PBE gives Hf2CoPt3Si4 (space group C222) (on the lattice of Hf2CoNi3Si4) a net magnetic moment μ of 0.0 μ_B/atom.
PBE gives PtCoNi<sub>2</sub> (space group R3m) (in the PtPdNi<sub>2</sub> lattice) a net magnetic moment μ of 0.9 μ_B/atom.
r2SCAN gives Sr<sub>2</sub>ScMnO<sub>5</sub>F (space group Pmmm) (remark: not the ground state) a net magnetic moment μ of 0.3 μ_B/atom.
r2SCAN predicts that Li<sub>2</sub>AgVF<sub>6</sub> (space group P2<sub>1</sub>/c) has a net magnetic moment μ of 0.2 μ_B/atom.
PBEsol gives CuVOTe (space group P4/nmm) (-1% biaxial strain in the (001) plane) a net magnetic moment μ of 0.5 μ_B/atom.
optB88-vdW gives CrVS<sub>2</sub>Se<sub>2</sub> (space group P3m1) a net magnetic moment μ of 0.1 μ_B/atom.
PBEsol predicts that NiSnO<sub>3</sub> (nickel stannate) (space group R3c) has a net magnetic moment μ of 0.0 μ_B/atom.
PBE gives MnHg<sub>2</sub>S<sub>3</sub> (space group I-4m2) ((100) plane strained biaxially by +1.5%, remaining dimensions unchanged) a net magnetic moment μ of 0.0 μ_B/atom.
revPBE gives Li<sub>2</sub>CuW<sub>2</sub>O<sub>8</sub> (space group P-1) (-1.5% [100] uniaxial strain) a net magnetic moment μ of 0.1 μ_B/atom.
WC predicts that VMnFe4 (space group P-6m2) (remark: doubtful) has a net magnetic moment μ of 1.2 μ_B/atom.
PBE predicts that SrMnSi<sub>2</sub> (space group I4/mmm) has a net magnetic moment μ of 0.5 μ_B/atom.
PW91 predicts that MnCuAl2 (space group P4/mmm) has a net magnetic moment μ of 0.5 μ_B/atom.
PBEsol predicts that Cu3Au-type MnZn<sub>3</sub> (spins antiparallel between neighbouring (001) planes) has a net magnetic moment μ of 0.0 μ_B/atom.
PBE+D3(BJ) predicts that TaReSe3Te (space group P3m1) (at 3 GPa) has a net magnetic moment μ of 0.0 μ_B/atom.
LDA gives WVSeTe<sub>3</sub> (space group P3m1) (in the WMoSeTe<sub>3</sub> lattice) a net magnetic moment μ of 0.1 μ_B/atom.
PBE predicts that Sr<sub>2</sub>ZrVO<sub>6</sub> (space group P4/mmm) ((001) plane strained biaxially by +4.5%, remaining dimensions unchanged) has a net magnetic moment μ of 0.1 μ_B/atom.
PBE+D3(BJ) gives V3ZrSe6Te2 (space group Pm) a net magnetic moment μ of 0.3 μ_B/atom.
PW91 gives HfCo2Cu (space group P3m1) (on the lattice of TiCo2Cu) a net magnetic moment μ of 0.8 μ_B/atom.
PBE+U predicts that NaLi2VF6 (space group P21/c) has a net magnetic moment μ of 0.2 μ_B/atom.
PBE gives Ni<sub>2</sub>Cu<sub>3</sub>Al (space group Pm) (-2.4% (001) biaxial strain) a net magnetic moment μ of 0.1 μ_B/atom.
TPSS gives Pb<sub>2</sub>TiTaO<sub>6</sub> (space group P4/mmm) (+1% uniaxial deformation along [100], cell otherwise fixed) (remark: doubtful) a net magnetic moment μ of 0.1 μ_B/atom.
r²SCAN+rVV10 predicts that Mn<sub>2</sub>P<sub>2</sub>S<sub>3</sub>Se<sub>3</sub> (space group R3) has a net magnetic moment μ of 0.0 μ_B/atom.
PBE+U gives SrMn<sub>2</sub>Sn<sub>2</sub>O<sub>7</sub> (space group Cmcm) a net magnetic moment μ of 0.0 μ_B/atom.
PBE gives Sb2MnFeO6 (space group R3) (remark: not the ground state) a net magnetic moment μ of 0.7 μ_B/atom.
r2SCAN gives ScCrH<sub>2</sub> (space group Pmmm) (+2% [001] uniaxial strain) a net magnetic moment μ of 0.6 μ_B/atom.
When BiFeO3 (perovskite) is measured, the saturation moment per atom is 0.01 μB (in a saturating field, 5 K, weak ferromagnetism of canted antiferromagnet, epitaxial film, SQUID magnetometry). LDA+U gives BiFeO<sub>3</sub> (BFO) (space group R3c) (+1.5% (0001) biaxial strain) (remark: not the ground state) a net magnetic moment μ of 1.0 μ_B/atom.
r2SCAN predicts that Fe<sub>2</sub>ZrO<sub>5</sub> (space group Cmcm) has a net magnetic moment μ of 0.0 μ_B/atom.
HSE06 gives KFeTe<sub>2</sub> (space group C2/c) (+3% (010) biaxial strain) a net magnetic moment μ of 0.0 μ_B/atom.
r2SCAN gives SrCu<sub>3</sub>Mn<sub>4</sub>O<sub>12</sub> (space group Im-3) a net magnetic moment μ of 0.8 μ_B/atom.
r2SCAN gives Ba<sub>2</sub>Mn<sub>2</sub>OSe<sub>2</sub>F<sub>2</sub> (space group I4/mmm) (spins antiparallel between neighbouring (101) planes) a net magnetic moment μ of 0.0 μ_B/atom.
PBE gives HfCo<sub>4</sub>Cd<sub>8</sub> (space group I4/mmm) a net magnetic moment μ of 0.4 μ_B/atom.
WC gives Ru<sub>2</sub>FePb (space group Fm-3m) a net magnetic moment μ of 1.0 μ_B/atom.